With HSE06, we obtain for tetragonal Ag2Br2F4Sn [I4/mmm] a theoretical Eg (direct) of 0.94 eV. With PBE, we obtain for cubic Ag2Se [Im-3m] a mass density of 2.15 g/cm3, a decomposition energy ΔEd (compound minus competing phases) of 135 meV per atom and an E_coh of 2.52 eV atom⁻¹. Experiment gives Ag2Se (P212121) a density of 8.187 g/cm³ and a cohesive energy of 2.91 eV per atom (heats of formation). With an optimally tuned hybrid (PBE-based), we obtain for cubic AgF6GaTl2 [Fm-3m] a short-range HFX fraction αSR (tuned) of 46.6 % and a second central moment of the Wannier function used in the tuning procedure of 0.85 Å². With HSE06, we obtain for tetragonal AuBrCl2Cs [I4/mmm] a theoretical energy gap of 1.1 eV. With a fit to the RPA's screening (on r2SCAN's bands), we obtain for tetragonal BiBrO an inverse screening length of 1.27 Å⁻¹. Calculations on tetragonal BaO6Pa2 [P4/mmm] with PBEsol yield a theoretical Eg (direct) of 3.03 eV. With HSE06, we obtain for tetragonal ClHSr [P4/nmm] a theoretical Eg (direct) of 5.11 eV, a mass density of 3.49 g/cm3 and a decomposition energy ΔEd (compound minus competing phases) of -37 meV per atom. As measured, it has a density of 3.52 g/cm³ (PbFCl type). Calculations on trigonal O6V2W [P-31m] with r2SCAN yield a shear modulus of elasticity of 126 GPa and an elastic modulus of 327 GPa.